Relaxed structures from a DFT study of the etch step (*Si)2SiF2 + Cl(g) → (*Si)SiClF2 + *Si• (Cl• breaking the Si-Si back bond; once the site has reacted with 1 F2) on Si(111), with one F on each top Si atom

They can include metastable forms and reference structures, such as a clean host or a free molecule. Learned potentials proposed many of the starting structures, and made any amorphous part.

A slab (ClF11H9Si54), relaxed in r2SCAN+rVV10 with the first 27 atoms held:
75
Lattice="11.531 0 0 -5.7655 9.9861 0 0 0 25" pbc="T T F"
H 1.922 1.11 6
H 5.765 1.11 6
H 9.609 1.11 6
H 0 4.438 6
H 3.844 4.438 6
H 7.687 4.438 6
H -1.922 7.767 6
H 1.922 7.767 6
H 5.766 7.767 6
Si 1.922 1.11 7.495
Si 5.765 1.11 7.495
Si 9.609 1.11 7.495
Si 0 4.438 7.495
Si 3.844 4.438 7.495
Si 7.687 4.438 7.495
Si -1.922 7.767 7.495
Si 1.922 7.767 7.495
Si 5.766 7.767 7.495
Si 0 0 8.28
Si 3.844 0 8.28
Si 7.687 0 8.28
Si -1.922 3.329 8.28
Si 1.922 3.329 8.28
Si 5.766 3.329 8.28
Si -3.844 6.657 8.28
Si 0 6.657 8.28
Si 3.844 6.657 8.28
Si 0.012 0.004 10.627
Si 3.841 0.018 10.611
Si 7.704 0.007 10.62
Si -1.915 3.322 10.627
Si 1.932 3.341 10.634
Si -0.061 6.692 10.576
Si 5.765 3.333 10.656
Si 3.836 6.644 10.652
Si 7.623 6.634 10.667
Si 1.835 5.597 11.323
Si 0.017 2.224 11.413
Si 7.696 2.219 11.426
Si -1.942 5.551 11.373
Si -3.827 8.877 11.402
Si 0.002 8.895 11.359
Si 3.856 8.874 11.399
Si 3.853 2.217 11.451
Si 5.713 5.512 11.59
F 3.277 4.771 13.732
Si -1.793 5.583 13.702
Si 1.872 5.605 13.65
Si 0.097 8.848 13.685
Si -3.723 8.936 13.744
Si 3.934 8.869 13.745
Si 3.972 2.111 13.773
Si 0.073 2.216 13.769
Si 7.771 2.22 13.781
Si 5.92 5.566 14.04
Si 5.878 1.042 14.527
Si 9.689 1.094 14.527
Si 0.066 4.432 14.52
Si 7.911 4.438 14.549
Si -1.821 7.789 14.497
Si 2.009 7.773 14.501
Si 2.02 1.162 14.55
Si 5.899 7.875 14.561
F 5.898 0.793 16.106
F 1.973 1.12 16.149
F 9.677 1.08 16.127
F 8.102 4.368 16.142
F -0.004 4.462 16.12
Si 4.993 4.801 16.105
F -1.821 7.764 16.097
F 1.924 7.849 16.097
F 5.844 8.129 16.141
F 5.411 3.301 16.393
Cl 3.049 4.983 16.677
F 5.82 5.66 17.136

A slab (ClF11H9Si54, net moment 1 μB), relaxed in r2SCAN+rVV10 with the first 27 atoms held:
75
Lattice="11.531 0 0 -5.7655 9.9861 0 0 0 25" pbc="T T F"
H 1.922 1.11 6
H 5.765 1.11 6
H 9.609 1.11 6
H 0 4.438 6
H 3.844 4.438 6
H 7.687 4.438 6
H -1.922 7.767 6
H 1.922 7.767 6
H 5.766 7.767 6
Si 1.922 1.11 7.495
Si 5.765 1.11 7.495
Si 9.609 1.11 7.495
Si 0 4.438 7.495
Si 3.844 4.438 7.495
Si 7.687 4.438 7.495
Si -1.922 7.767 7.495
Si 1.922 7.767 7.495
Si 5.766 7.767 7.495
Si 0 0 8.28
Si 3.844 0 8.28
Si 7.687 0 8.28
Si -1.922 3.329 8.28
Si 1.922 3.329 8.28
Si 5.766 3.329 8.28
Si -3.844 6.657 8.28
Si 0 6.657 8.28
Si 3.844 6.657 8.28
Si 0.012 0.005 10.627
Si 3.839 0.009 10.607
Si 7.704 0.005 10.618
Si -1.915 3.324 10.626
Si 1.928 3.343 10.634
Si -0.053 6.686 10.583
Si 5.767 3.338 10.654
Si 3.839 6.645 10.653
Si 7.623 6.634 10.669
Si 1.848 5.594 11.344
Si 0.015 2.225 11.415
Si 3.853 2.212 11.419
Si 7.697 2.217 11.416
Si -1.941 5.552 11.377
Si -3.831 8.875 11.402
Si 0.002 8.891 11.356
Si 3.858 8.875 11.398
Si 5.711 5.515 11.599
Si 3.969 2.062 13.736
Si -1.814 5.581 13.708
Si 1.877 5.593 13.678
Si 0.096 8.84 13.682
Si -3.734 8.937 13.746
Si 3.932 8.878 13.743
Si 0.069 2.226 13.772
Si 7.763 2.224 13.768
F 3.241 4.695 13.814
Si 5.908 5.593 14.057
Si 5.892 1.03 14.521
Si 9.683 1.106 14.523
Si 2.008 1.153 14.546
Si 0.048 4.441 14.528
Si 7.889 4.436 14.549
Si -1.829 7.789 14.495
Si 2.013 7.776 14.5
Si 5.894 7.882 14.561
F 5.908 0.822 16.104
F 1.982 1.138 16.146
F 9.665 1.09 16.124
F 8.084 4.328 16.139
F -0.018 4.463 16.129
Si 4.966 4.863 16.118
F -1.824 7.772 16.096
F 1.902 7.907 16.092
F 5.836 8.117 16.147
F 5.228 3.312 16.318
Cl 3.055 5.186 16.736
F 5.882 5.598 17.168

A slab (ClF11H9Si54, net moment 1 μB), relaxed in r2SCAN+rVV10 with the first 27 atoms held:
75
Lattice="11.531 0 0 -5.7655 9.9861 0 0 0 25" pbc="T T F"
H 1.922 1.11 6
H 5.766 1.11 6
H 9.609 1.11 6
H 0 4.438 6
H 3.844 4.438 6
H 7.687 4.438 6
H -1.922 7.767 6
H 1.922 7.767 6
H 5.766 7.767 6
Si 1.922 1.11 7.495
Si 5.766 1.11 7.495
Si 9.609 1.11 7.495
Si 0 4.438 7.495
Si 3.844 4.438 7.495
Si 7.687 4.438 7.495
Si -1.922 7.767 7.495
Si 1.922 7.767 7.495
Si 5.766 7.767 7.495
Si 0 0 8.28
Si 3.844 0 8.28
Si 7.687 0 8.28
Si -1.922 3.329 8.28
Si 1.922 3.329 8.28
Si 5.766 3.329 8.28
Si -3.844 6.658 8.28
Si 0 6.658 8.28
Si 3.844 6.658 8.28
Si 0.005 0.003 10.629
Si 3.835 0.005 10.602
Si 7.703 0 10.62
Si -1.911 3.329 10.623
Si 1.919 3.347 10.628
Si 5.769 3.342 10.649
Si -0.042 6.697 10.59
Si 3.85 6.642 10.66
Si 7.625 6.633 10.669
Si 0.012 2.224 11.417
Si 3.847 2.215 11.382
Si 7.7 2.217 11.396
Si -1.933 5.558 11.37
Si 1.857 5.593 11.353
Si -3.836 8.873 11.4
Si -0.003 8.905 11.379
Si 3.855 8.87 11.415
Si 5.723 5.51 11.617
Si 3.94 2.077 13.683
Si 7.776 2.218 13.738
Si -1.816 5.596 13.699
Si 1.837 5.616 13.688
Si -3.756 8.933 13.743
Si 0.07 8.889 13.716
Si 0.057 2.225 13.775
Si 3.92 8.852 13.766
F 3.19 4.721 13.937
Si 5.932 5.55 14.094
Si 5.867 1.107 14.506
Si 9.678 1.088 14.521
Si 2.002 1.153 14.531
Si 0.029 4.442 14.531
Si -1.847 7.801 14.498
Si 1.97 7.796 14.525
Si 7.923 4.411 14.551
Si 5.891 7.852 14.571
Si 4.708 4.962 16.045
F 2.001 1.139 16.131
F 5.853 1.084 16.106
F 9.645 1.091 16.123
F 8.22 4.242 16.119
F 0.001 4.462 16.132
F -1.862 7.766 16.1
F 1.817 7.937 16.111
F 4.155 3.482 16.18
F 3.446 5.908 16.235
F 5.856 8.079 16.161
Cl 5.891 5.285 17.645

A slab (ClF11H9Si54, net moment 1 μB), relaxed in r2SCAN+rVV10 with the first 27 atoms held:
75
Lattice="11.531 0 0 -5.7655 9.9861 0 0 0 25" pbc="T T F"
H 1.922 1.11 6
H 5.765 1.11 6
H 9.609 1.11 6
H 0 4.438 6
H 3.844 4.438 6
H 7.687 4.438 6
H -1.922 7.767 6
H 1.922 7.767 6
H 5.766 7.767 6
Si 1.922 1.11 7.495
Si 5.765 1.11 7.495
Si 9.609 1.11 7.495
Si 0 4.438 7.495
Si 3.844 4.438 7.495
Si 7.687 4.438 7.495
Si -1.922 7.767 7.495
Si 1.922 7.767 7.495
Si 5.766 7.767 7.495
Si 0 0 8.28
Si 3.844 0 8.28
Si 7.687 0 8.28
Si -1.922 3.329 8.28
Si 1.922 3.329 8.28
Si 5.766 3.329 8.28
Si -3.844 6.657 8.28
Si 0 6.657 8.28
Si 3.844 6.657 8.28
Si -1.914 3.315 10.62
Si 5.756 3.319 10.649
Si -0.055 6.674 10.59
Si 3.827 6.651 10.629
Si 7.679 6.662 10.602
Si 1.928 9.977 10.623
Si 5.766 9.98 10.629
Si 3.835 0.066 10.669
Si 1.938 3.331 10.66
Si 0.011 2.213 11.414
Si 7.695 2.209 11.396
Si -1.947 5.535 11.378
Si 5.771 5.546 11.382
Si 1.851 5.581 11.353
Si -3.837 8.871 11.399
Si -0.014 8.881 11.37
Si 3.846 8.864 11.418
Si 3.855 2.275 11.617
Si 7.733 2.143 13.738
Si -1.895 5.482 13.716
Si 5.939 5.534 13.684
Si 1.822 5.587 13.688
Si -3.849 8.772 13.743
Si 0.011 8.763 13.7
Si 0.059 2.164 13.765
Si 3.867 8.824 13.776
F 3.276 4.869 13.938
Si 3.923 2.075 14.093
Si 9.662 1.06 14.522
Si 0 4.381 14.525
Si 7.744 4.353 14.506
Si -1.913 7.686 14.499
Si 1.931 7.741 14.532
Si 5.768 7.675 14.532
Si 5.906 0.922 14.552
Si 1.91 0.958 14.571
Si 3.822 3.429 16.045
F 6.201 0.75 16.12
F 9.644 1.089 16.123
F -0.199 4.44 16.11
F 7.756 4.377 16.106
F -1.891 7.716 16.1
F 5.78 7.682 16.131
F 1.9 7.755 16.133
F 1.694 0.875 16.161
F 2.377 4.061 16.236
F 4.837 4.641 16.18
Cl 4.126 2.24 17.644

A slab (ClF11H9Si54, net moment 1 μB), relaxed in r2SCAN+rVV10 with the first 27 atoms held:
75
Lattice="11.531 0 0 -5.7655 9.9861 0 0 0 25" pbc="T T F"
H 1.922 1.11 6
H 5.765 1.11 6
H 9.609 1.11 6
H 0 4.438 6
H 3.844 4.438 6
H 7.687 4.438 6
H -1.922 7.767 6
H 1.922 7.767 6
H 5.766 7.767 6
Si 1.922 1.11 7.495
Si 5.765 1.11 7.495
Si 9.609 1.11 7.495
Si 0 4.438 7.495
Si 3.844 4.438 7.495
Si 7.687 4.438 7.495
Si -1.922 7.767 7.495
Si 1.922 7.767 7.495
Si 5.766 7.767 7.495
Si 0 0 8.28
Si 3.844 0 8.28
Si 7.687 0 8.28
Si -1.922 3.329 8.28
Si 1.922 3.329 8.28
Si 5.766 3.329 8.28
Si -3.844 6.657 8.28
Si 0 6.657 8.28
Si 3.844 6.657 8.28
Si 5.759 3.324 10.648
Si 9.615 3.314 10.618
Si 3.834 6.646 10.633
Si -0.041 6.678 10.595
Si 7.678 6.66 10.6
Si 1.928 9.977 10.624
Si 5.764 9.981 10.628
Si 3.839 0.066 10.666
Si 1.93 3.335 10.657
Si 0.007 2.213 11.417
Si 7.694 2.209 11.399
Si -1.94 5.539 11.358
Si 5.775 5.545 11.406
Si 1.861 5.578 11.373
Si -3.835 8.87 11.381
Si -0.011 8.886 11.385
Si 3.846 8.862 11.416
Si 3.849 2.282 11.594
Si 7.731 2.142 13.743
Si -1.895 5.489 13.685
Si 5.915 5.509 13.722
Si 1.809 5.588 13.716
Si -3.849 8.759 13.716
Si 0.01 8.777 13.722
Si 0.052 2.165 13.77
Si 3.866 8.82 13.772
Si 3.909 2.072 14.045
F 3.239 4.865 14.05
Si 1.904 0.938 14.544
Si 9.659 1.054 14.523
Si -0.022 4.383 14.529
Si 7.764 4.354 14.5
Si -1.917 7.683 14.492
Si 1.929 7.748 14.54
Si 5.771 7.675 14.523
Si 5.885 0.946 14.553
F 1.709 0.825 16.133
F 6.102 0.855 16.14
F 9.637 1.076 16.124
Si 3.711 3.257 16.092
F 7.863 4.385 16.097
F -0.261 4.472 16.107
F -1.919 7.692 16.093
F 5.812 7.731 16.123
F 1.912 7.77 16.142
F 2.206 3.74 16.262
Cl 4.868 4.797 16.731
F 3.916 2.108 17.151
